{"compound": "Ba6Cd2In", "space_group": "Fmmm", "method": "r2SCAN", "real part of the dielectric function at 633 nm": -6.6, "absorptive part ε2 of the complex permittivity for 633 nm light": 9.2}
{"compound": "C₁₆H₂₀Mo₆N₆O₂₂Zn", "space_group": "P1̄", "method": "r2SCAN+rVV10", "enthalpy of formation [eV/atom]": -0.89}